Q: What does PBEsol ΔSCF on r2SCAN+rVV10 geometries give for a surface Mo atom (bonded to 10 Mo, and to C of the adsorbate; 0.1 Å above the adsorbate-free surface's top heavy atom; one of 2 alike) beside intact adsorbed 3-hexyne on clean Mo(110) (surface coverage 0.89 nm⁻²) (remark: its lab check passed, but had no case like this)?
A: The binding energy of the Mo 3d5/2 photoemission line (zero at the Fermi level, calibrated using one measured line) is 227.84 eV and the Mo 3d5/2 chemical shift referenced to the substrate's own Mo 3d5/2 line is -0.06 eV.